DFT results

Within DFT-r2SCAN, tetragonal CuAl$_5$ in P4/mmm is found to have a C$_{11}$ of 160 GPa, a C$_{12}$ of 81.9 GPa, a C$_{13}$ of 68.4 GPa, a C$_{33}$ of 165 GPa, a C$_{44}$ of 35.4 GPa and a C$_{66}$ of 50.1 GPa.
rhombohedral ScAl$_2$CON in R$\bar{3}$m was studied in DFT-r2SCAN, where its effective mass of holes in the a–b plane equals 0.39 m₀.
Th2In in I4/mcm was studied in DFT-r2SCAN, where its ε$_1$ at 633 nm equals -13 and its imaginary permittivity ε″ at 633 nm equals 27.
Within DFT-r2SCAN, the 119Sn Mössbauer spectrum of tetragonal Mg$_2$In$_9$Sn in P4/mmm is found to have a δ$_{IS}$ (Sn, rel. to CaSnO$_3$ or SnO$_2$) of 2.91 mm/s, a Sn quadrupole splitting of -0.37 mm/s, an electric field gradient V$_{zz}$ at Sn of 4.48 ×10²¹ V/m² and an electric field gradient asymmetry η at the tin nucleus of 0.00.
SrIr4Ge6 in I-42m was studied in DFT-r2SCAN (remark: elastically unstable), where its C$_{11}$ equals 277 GPa, its C$_{12}$ equals 73.9 GPa, its C$_{13}$ equals 96.1 GPa, its C$_{33}$ equals 310 GPa, its C$_{44}$ equals 90.5 GPa and its C$_{66}$ equals -2.1 GPa.
LaCrTeO6 in P-31c was studied in r2SCAN+U shifted to the HSE06 gap, where its ordinary-ray index of refraction at a wavelength of 589 nm equals 1.99 and its c-axis refractive index at 589 nm equals 1.93.
Within DFT-r2SCAN, K3YV2O8 in P-3m1 is found to have a conduction-band effective mass of 1.80 m₀.
V12Al3Sn in Pmmm was studied in DFT-r2SCAN, where its shortest V–V bond length equals 2.33 Å, its V–Al nearest-neighbor distance equals 2.65 Å and its V–Sn nearest-neighbor distance equals 2.74 Å.
tetragonal CrNi$_7$As$_2$Te$_2$ in I4/mmm was studied in DFT-r2SCAN, where its D(E$_F$) with spin-orbit interaction equals 0.90 per eV per atom.
Within DFT-r2SCAN, Ni3Zn2B in C2/m is found to have a Ni–B nearest-neighbor distance of 2.03 Å and a Ni–Zn nearest-neighbor distance of 2.50 Å.
Within DFT-r2SCAN, monoclinic La$_3$Rh$_4$Ga$_4$ in C2/m is found to have an optical reflectivity R at 450 nm of 54 %, an optical reflectivity R at 550 nm of 57 %, an optical reflectivity R at 633 nm of 56 % and an optical reflectivity R at 650 nm of 56 %.
Within DFT-r2SCAN, YScPd2Al4 in Amm2 is found to have a ρλ along the worst axis of 29.5 ×10⁻¹⁶ Ω m².
orthorhombic ordered Cu$_3$In$_{0.5}$Ga$_{0.5}$ in Pmm2 was studied in DFT-r2SCAN, where its average volume per atom equals 13.0 A^3/atom.
cubic Ba$_2$CaRuO$_6$ in Fm$\bar{3}$m was studied in DFT-r2SCAN (remark: metallic, and in good metals electrons carry most of the heat), where its ratio of bulk modulus to shear modulus equals 2.04, its longitudinal sound velocity equals 5.89 km s⁻¹, its transverse wave speed c$_T$ equals 3.21 km s⁻¹, its average speed of sound equals 3.58 km s⁻¹, its Debye temperature θ$_D$ equals 437 K and its κ$_{min}$ equals 1.1 W/m-K.
Na2ZrSnSe4 in P2/m was studied in r2SCAN+rVV10, where its mean Bader charge on sodium atoms equals 0.86 e, its mean Bader charge on zirconium atoms equals 2.01 e, its mean Bader charge on tin atoms equals 1.01 e and its mean Bader charge on selenium atoms equals -1.18 e.
monoclinic K$_2$U$_2$ZrS$_6$ in C2/m was studied in r2SCAN+rVV10, where its Drude plasma energy ħΩ_p equals 0.66 eV, its Fermi velocity v$_F$ (rms) equals 2.10 ×10⁵ m/s, its figure of merit ρ$_{0λ}$ equals 279 ×10⁻¹⁶ Ω m², its minimum plasma frequency equals 0.19 eV, its Drude plasma energy (maximum over directions) equals 0.83 eV and its ρ × λ (best axis) equals 180 ×10⁻¹⁶ Ω m².
C24H16CoN10Se2 in P-1 was studied in r2SCAN+rVV10, where its E$_{hull}$ equals 270 meV per atom, its cohesion energy equals 5.21 eV atom⁻¹ and its mass density equals 1.89 g/cm^3.
monoclinic Mg$_2$AgAuAs$_2$ in Pm was studied in DFT-r2SCAN, where its As 4p PDOS per atom integrated over occupied states equals 4.4 and its occupied As 4p band centre relative to E$_F$ equals -3.73 eV.
tetragonal Ti$_3$Au$_2$ in I4/mmm was studied in DFT-r2SCAN, where its ΔH$_f$ equals -0.38 eV atom⁻¹.
Within DFT-HSE06, monoclinic bismuth diselenide (BiSe$_2$) in C2/m is found to have a computed smallest direct gap of 1.61 eV, a computed band-gap energy (incl. SOC) of 0.98 eV and a computed direct gap E$_g$,dir with spin-orbit coupling included of 1.11 eV.
Sr2YCu2AlO7 in Ima2 was studied in DFT-r2SCAN, where its Al–O nearest-neighbor distance equals 1.75 Å, its Cu–O nearest-neighbor distance equals 1.92 Å, its Y–O nearest-neighbor distance equals 2.35 Å and its Sr–O nearest-neighbor distance equals 2.45 Å.
BaAuIn3 in I4mm was studied in DFT-r2SCAN, where its K$_0$ equals 52 GPa.
Na4La3CeSe8 in R-3m was studied in r2SCAN+rVV10, where its electron eff. mass (ab plane) equals 4.9 m₀ and its electron mass parallel to the c-axis equals 4.7 m₀.
orthorhombic USiAsO in Pmmn was studied in DFT-r2SCAN, where its As 4s PDOS per atom integrated over occupied states equals 1.5, its occupied As 4s band centre relative to E$_F$ equals -11.11 eV, its As 4p PDOS per atom integrated over occupied states equals 3.5, its occupied As 4p band centre relative to E$_F$ equals -3.09 eV, its O 2p PDOS per atom integrated over occupied states equals 4.6 and its occupied O 2p band centre relative to E$_F$ equals -5.69 eV.
C12H20Si2 in C2221 was studied in r2SCAN+rVV10, where its E$_{hull}$ equals 202 meV per atom, its cohesion energy equals 4.40 eV atom⁻¹ and its mass density equals 1.15 g/cm^3.
FeGeF6 in P-1 was studied in r2SCAN+U, where its C$_{45}$ equals -6.0 GPa, its C$_{46}$ equals -8.9 GPa and its C$_{56}$ equals -2.6 GPa.
Within r2SCAN+rVV10, monoclinic GeNTe in Cm is found to have a conduction-band effective mass of 0.39 m₀.
Co5NiPt6 in Immm was studied in DFT-r2SCAN, where its Co 3d partial density of states at the Fermi level per eV per Co atom equals 0.97, its Ni 3d partial density of states at the Fermi level per eV per Ni atom equals 1.05 and its Pt 5d partial density of states at the Fermi level per eV per Pt atom equals 0.32.
Within DFT-r2SCAN, monoclinic Y$_2$Sc$_3$Rh$_2$ in C2/m is found to have a Drude plasma energy ħΩ_p of 2.39 eV, a Fermi velocity v$_F$ (rms) of 2.30 ×10⁵ m/s, a figure of merit ρ$_{0λ}$ of 21.3 ×10⁻¹⁶ Ω m², a minimum plasma frequency of 2.03 eV, a Drude plasma energy (maximum over directions) of 2.68 eV and a ρ × λ (best axis) of 17.3 ×10⁻¹⁶ Ω m².
monoclinic Ca$_3$PdZn in P2$_1$/m was studied in DFT-r2SCAN, where its color coordinate L* equals 84, its CIE 1976 a* coordinate equals 0.00, its colour coordinate b* equals 11 and its chroma C* equals 11.
cubic Yb$_2$MgS$_4$ in Fd$\bar{3}$m was studied in DFT-r2SCAN, where its ΔH$_f$ equals -1.91 eV atom⁻¹.
Within DFT-r2SCAN, tetragonal Y$_2$Ni$_3$AuSi$_4$ in P$\bar{4}$m2 is found to have a rigidity modulus of 73.0 GPa, a modulus of elasticity in tension of 188 GPa, a negative ratio of transverse to axial strain of 0.29, a mass density of 7.12 g/cm^3, a bulk modulus of 146 GPa and a universal elastic anisotropy index of 0.28.